| Crystal | System | Functional | Remark | Result |
|---|---|---|---|---|
| fluorinated monoclinic HfO2(-111), with 18.3 F per nm² | surface Hf atom (bonded to 7 O and F; 5.5 Å below the adsorbate-free surface's top heavy atom) beside intact adsorbed AlMe3, coverage 0.76 per nm² | r²SCAN on r²SCAN+rVV10 geometries | the surface is metastable, as it has a lower form; partly dissociated, with a bond stretched by over 18%; at best metastable, as a reacted form is lower; a bond of the surface opens | Bader charge on Hf in the ground state 2.67 e; atoms-in-molecules (AIM) charge on Hf with the core vacancy present and its charge counted 2.82 e |
| (101) surface of α-cristobalite SiO2 bearing 2.4 trimethylsiloxy and 2.4 OH groups per square nanometer | Hf atom (in a molecule with no bond to the surface; bonded to 4 O) of intact adsorbed Hf(OMe)4, coverage 0.61 per nm² | r²SCAN on r²SCAN+rVV10 geometries | one of several forms of this termination | Bader charge on Hf in the ground state 2.55 e; atoms-in-molecules (AIM) charge on Hf with the core vacancy present and its charge counted 2.70 e; adsorbate Bader electron gain in the core-hole state (overstates charge transfer) 0.09 |